Computed values

K2CeCoO4 (potassium cerium cobalt oxide) (I-4, No. 82) | r2SCAN+U shifted to the HSE06 gap | refractive index at long wavelengths: 1.89 | electronic permittivity: 3.57 | refractive index at 589 nm: 1.98 | birefringence at long wavelengths: 0.040 | birefringence at 589 nm: 0.040 | Abbe number: 9.5
KSr2F6 (potassium strontium fluoride) (Immm, No. 71) | r2SCAN shifted to the HSE06 gap | refractive index at long wavelengths: 1.45 | electronic permittivity: 2.10 | refractive index at 589 nm: 1.47 | birefringence at long wavelengths: 0.133 | birefringence at 589 nm: 0.153 | Abbe number: 27
C16H12N6O6 (P21/c, No. 14) | r2SCAN+rVV10 shifted to the HSE06 gap | refractive index at long wavelengths: 1.89 | electronic permittivity: 3.57 | refractive index at 589 nm: 2.01 | birefringence at long wavelengths: 0.281 | birefringence at 589 nm: 0.325 | onset of direct absorption at 1 per μm: 2.33 eV
YAlS3 (yttrium aluminum sulfide) (Ama2, No. 40) | r2SCAN+rVV10 shifted to the HSE06 gap | refractive index at long wavelengths: 2.17 | electronic permittivity: 4.72 | refractive index at 589 nm: 2.27 | birefringence at long wavelengths: 0.078 | birefringence at 589 nm: 0.089 | Abbe number: 17
TlCdNpCl6 (thallium cadmium neptunium chloride) (P-31c, No. 163) | r2SCAN+rVV10 shifted to the HSE06 gap | refractive index at long wavelengths: 1.79 | electronic permittivity: 3.20 | refractive index at 589 nm: 1.83 | birefringence at long wavelengths: 0.046 | birefringence at 589 nm: 0.058 | Abbe number: 29
CrWO4 (chromium tungsten oxide) (Cmmm, No. 65) | r2SCAN+U shifted to the HSE06 gap | refractive index at long wavelengths: 2.46 | electronic permittivity: 6.05 | refractive index at 589 nm: 2.66 | birefringence at long wavelengths: 0.192 | birefringence at 589 nm: 0.173 | onset of direct absorption at 1 per μm: 2.17 eV
CsMnGaF6 (Imma) | r2SCAN+U shifted to the HSE06 gap | refractive index at long wavelengths: 1.47 | electronic permittivity: 2.17 | refractive index at 589 nm: 1.48 | birefringence at long wavelengths: 0.003 | birefringence at 589 nm: 0.003 | Abbe number: 78
KMnNpO6 (potassium manganese neptunium oxide) (P312, No. 149) | r2SCAN shifted to the HSE06 gap | refractive index at long wavelengths: 2.08 | electronic permittivity: 4.34 | refractive index at 589 nm: 2.17 | birefringence at long wavelengths: 0.305 | birefringence at 589 nm: 0.362 | Abbe number: 15
lüneburgite (Mg3[BPO4(OH)3]2·6H2O) | r2SCAN+rVV10 shifted to the HSE06 gap | refractive index at long wavelengths: 1.54 | electronic permittivity: 2.36 | refractive index at 589 nm: 1.54 | birefringence at long wavelengths: 0.024 | birefringence at 589 nm: 0.024 | Abbe number: 93; vs expt.: refractive index 1.54 (lueneburgite, at 589 nm)
Na2Zn2O3 (sodium zinc oxide) (P43212, No. 96) | r2SCAN shifted to the HSE06 gap | refractive index at long wavelengths: 1.80 | electronic permittivity: 3.24 | refractive index at 589 nm: 1.87 | birefringence at long wavelengths: 0.008 | birefringence at 589 nm: 0.006 | Abbe number: 12
LiPuO2 (lithium plutonium oxide) (P21/c, No. 14) | r2SCAN shifted to the HSE06 gap | refractive index at long wavelengths: 2.11 | electronic permittivity: 4.47 | refractive index at 589 nm: 2.30 | birefringence at long wavelengths: 0.091 | birefringence at 589 nm: 0.131 | onset of direct absorption at 1 per μm: 2.49 eV
C12H16K2N12O16Zn (C2/m, No. 12) | r2SCAN+rVV10 shifted to the HSE06 gap | refractive index at long wavelengths: 1.68 | electronic permittivity: 2.82 | refractive index at 589 nm: 1.70 | birefringence at long wavelengths: 0.313 | birefringence at 589 nm: 0.336 | Abbe number: 43
Y2NpO6 (yttrium neptunium oxide) (Immm, No. 71) | r2SCAN shifted to the HSE06 gap | refractive index at long wavelengths: 2.36 | electronic permittivity: 5.56 | refractive index at 589 nm: 2.59 | birefringence at long wavelengths: 0.182 | birefringence at 589 nm: 0.507 | onset of direct absorption at 1 per μm: 2.54 eV
BiSc2IrO8 (bismuth scandium iridium oxide) (Cmmm, No. 65) | r2SCAN shifted to the HSE06 gap | refractive index at long wavelengths: 2.53 | electronic permittivity: 6.38 | refractive index at 589 nm: 2.92 | birefringence at long wavelengths: 0.493 | birefringence at 589 nm: 0.575 | onset of direct absorption at 1 per μm: 2.24 eV
NaIO3 (P63, No. 173) | r2SCAN shifted to the HSE06 gap | refractive index at long wavelengths: 1.77 | electronic permittivity: 3.13 | refractive index at 589 nm: 1.80 | birefringence at long wavelengths: 0.193 | birefringence at 589 nm: 0.210 | Abbe number: 31; vs expt.: NaIO3 (orthorhombic, Pnma): refractive index 1.58 (at 589 nm, least principal value)
K2Sn3Cl8 (potassium tin chloride) (C2/m, No. 12) | r2SCAN+rVV10 shifted to the HSE06 gap | refractive index at long wavelengths: 1.92 | electronic permittivity: 3.71 | refractive index at 589 nm: 2.00 | birefringence at long wavelengths: 0.020 | birefringence at 589 nm: 0.021 | Abbe number: 17
BaGa2O3S (Imm2, No. 44) | r2SCAN shifted to the HSE06 gap | refractive index at long wavelengths: 1.92 | electronic permittivity: 3.70 | refractive index at 589 nm: 1.97 | birefringence at long wavelengths: 0.043 | birefringence at 589 nm: 0.049 | Abbe number: 31
BaSr5Te6 (barium strontium telluride) (C2/m, No. 12) | r2SCAN shifted to the HSE06 gap + spin-orbit coupling | refractive index at long wavelengths: 2.33 | electronic permittivity: 5.42 | refractive index at 589 nm: 2.51 | birefringence at long wavelengths: 0.001 | birefringence at 589 nm: 0.001 | onset of direct absorption at 1 per μm: 2.83 eV
Ba2HfSe4 (barium hafnium selenide) (P21/m, No. 11) | r2SCAN+rVV10 shifted to the HSE06 gap | refractive index at long wavelengths: 2.32 | electronic permittivity: 5.38 | refractive index at 589 nm: 2.47 | birefringence at long wavelengths: 0.025 | birefringence at 589 nm: 0.025 | Abbe number: 11
Mg2CdO3 (magnesium cadmium oxide) (Cc, No. 9) | r2SCAN shifted to the HSE06 gap | refractive index at long wavelengths: 1.81 | electronic permittivity: 3.28 | refractive index at 589 nm: 1.87 | birefringence at long wavelengths: 0.015 | birefringence at 589 nm: 0.015 | Abbe number: 18
Mn3VI8 (R-3m) | r2SCAN+U+rVV10 shifted to the HSE06 gap | refractive index at long wavelengths: 2.17 | electronic permittivity: 4.71 | refractive index at 589 nm: 2.26 | birefringence at long wavelengths: 0.064 | birefringence at 589 nm: 0.078 | Abbe number: 19
Ba2PmMoO6 (barium promethium molybdenum oxide) (C2/m, No. 12) | r2SCAN+U shifted to the HSE06 gap | refractive index at long wavelengths: 2.21 | electronic permittivity: 4.86 | refractive index at 589 nm: 2.28 | birefringence at long wavelengths: 0.053 | birefringence at 589 nm: 0.053 | onset of direct absorption at 1 per μm: 3.06 eV
NaDyIn2Cl6 (sodium dysprosium indium chloride) (R3, No. 146) | r2SCAN+rVV10 shifted to the HSE06 gap | refractive index at long wavelengths: 1.91 | electronic permittivity: 3.63 | refractive index at 589 nm: 1.97 | birefringence at long wavelengths: 0.014 | birefringence at 589 nm: 0.014 | Abbe number: 21
gamma-glycine (C2H5O2N) (P31) | r2SCAN+rVV10 shifted to the HSE06 gap | refractive index at long wavelengths: 1.61 | electronic permittivity: 2.59 | refractive index at 589 nm: 1.62 | birefringence at long wavelengths: 0.005 | birefringence at 589 nm: 0.007 | Abbe number: 66
Ag3PoF7 (Cm, No. 8) | r2SCAN shifted to the HSE06 gap + spin-orbit coupling | refractive index at long wavelengths: 1.80 | electronic permittivity: 3.25 | refractive index at 589 nm: 1.85 | birefringence at long wavelengths: 0.028 | birefringence at 589 nm: 0.034 | Abbe number: 22
AgCO2 (P21/c, No. 14) | r2SCAN shifted to the HSE06 gap | refractive index at long wavelengths: 1.92 | electronic permittivity: 3.71 | refractive index at 589 nm: 1.97 | birefringence at long wavelengths: 0.279 | birefringence at 589 nm: 0.304 | Abbe number: 26
TbMn2O5 (terbium manganese oxide) (Pbam, No. 55) | r2SCAN+U shifted to the HSE06 gap | refractive index at long wavelengths: 2.26 | electronic permittivity: 5.10 | refractive index at 589 nm: 2.36 | birefringence at long wavelengths: 0.168 | birefringence at 589 nm: 0.183 | Abbe number: 17
Cs2TaW3O12 (cesium tantalum tungsten oxide) (C2, No. 5) | r2SCAN+U shifted to the HSE06 gap | refractive index at long wavelengths: 2.28 | electronic permittivity: 5.19 | refractive index at 589 nm: 2.47 | birefringence at long wavelengths: 0.145 | birefringence at 589 nm: 0.561 | onset of direct absorption at 1 per μm: 1.52 eV
Pr3SiN3Se2 (R-3, No. 148) | r2SCAN shifted to the HSE06 gap | refractive index at long wavelengths: 2.46 | electronic permittivity: 6.05 | refractive index at 589 nm: 2.60 | birefringence at long wavelengths: 0.021 | birefringence at 589 nm: 0.033 | Abbe number: 13
Cu3Fe4V6O24 (copper iron vanadium oxide) (P1, No. 1) | r2SCAN+U shifted to the HSE06 gap | refractive index at long wavelengths: 2.11 | electronic permittivity: 4.46 | refractive index at 589 nm: 2.19 | birefringence at long wavelengths: 0.104 | birefringence at 589 nm: 0.120 | Abbe number: 20
UHSI (R3m, No. 160) | r2SCAN+rVV10 shifted to the HSE06 gap | refractive index at long wavelengths: 2.47 | electronic permittivity: 6.08 | refractive index at 589 nm: 2.67 | birefringence at long wavelengths: 0.249 | birefringence at 589 nm: 0.412 | onset of direct absorption at 1 per μm: 2.67 eV
KP (potassium phosphide) (P212121, No. 19) | r2SCAN+rVV10 shifted to the HSE06 gap | refractive index at long wavelengths: 2.45 | electronic permittivity: 5.98 | refractive index at 589 nm: 2.84 | birefringence at long wavelengths: 0.447 | birefringence at 589 nm: 0.765 | onset of direct absorption at 1 per μm: 1.82 eV